Computed values

compound; space group; case; theory; result
In2PAs; R3m; (11-20) surface, 8.6 Å film; MACE-MPA-0+D3(BJ) (machine-learned potential); surface energy 0.69 J m⁻²
PbSi2; P-6m2; -; PET-OMat-S (machine-learned potential); volume 26.9 Å³/atom
ordered MgTe0.25Se0.75; P-43m; -; DFT-PBE; "one-third of the trace of the high-frequency dielectric tensor 4.910; n_avg (long-wavelength limit, mean over directions) 2.216; optical anisotropy Δn (ne − no) 0.000"
ordered Cd0.5Hg0.5S; Cm; manganese on the cadmium site (Mn_Cd), under +0.8% of biaxial strain in the (10-10) plane, 25% Mn; DFT-PBEsol; "total spin moment per cell 4.992 μB; max. atomic spin moment ms 4.178 μB"
TiSnS4(110) slab; Imma; 5.1 Å film; PET-MAD-S 1.6 (machine-learned potential); surface energy 0.39 J m⁻²
Sn2CGe; R3m; neutral Sn vacancy (3-fold site), 28-atom cell; DFT-PBE; "average outward displacement of the defect's nearest neighbors 0.464 Å; maximum host-atom displacement 0.571 Å"
Sc2Al; P63/mmc; -; DFT-PBE; N(E) within ~0.2 eV of EF 1.247 states/eV per atom
IrCo2Ni3Al6; Fmmm; Cu substituting for Ni (8-fold site), 1 in 6; DFT-PBE; "N(E) within ~0.4 eV of EF 0.505 states/eV per atom; spin polarisation in the vicinity of the Fermi level -7.55 %"